| crystal | case | method | remark | result |
|---|---|---|---|---|
| the aqueous cleavage of the In-O bond of In(OH)2(H2O)-OIn(OH)2(H2O) (a cluster model of In2O3) by acetic acid | 3 further explicit waters, etchant at 1 mol/L, a path on which the metal first binds the new group | LC-ωPBE-D3(BJ)/SMD//B3LYP-D4 | this method missed its lab check; the metal has fewer neighbors than in many solids, so may react far more easily than its film; the metal may hold too few waters; ωB97M-V's barriers on metals are below measured ones; forms with a further bridge, which can be much lower, were left out | Δ‡G at 25 °C (greatest increase from the reactants or any preceding local minimum, counting those off the path) 41.8 kJ mol⁻¹; log10 of the pseudo-first-order Eyring rate constant per bond in s⁻¹ at 25 °C and 1 mol/L etchant 5.5 |
| the aqueous cleavage of the Ge-H bond of Ge(SiH3)2(OH)-H (a cluster model of SiGe) by F⁻ | 3 further explicit waters, etchant at 1 mol/L, associative path | LC-ωPBE-D3(BJ)/SMD//B3LYP-D4 | this method missed its lab check; ωB97M-V's barriers for Ge and SiGe are far above those from measured etch rates | Gibbs energy of activation at 25 °C taken as the largest increase from the reactants or any preceding minimum 153.4 kJ mol⁻¹; log10 of the pseudo-first-order Eyring rate constant per bond in s⁻¹ at 25 °C and 1 mol/L etchant -14.1 |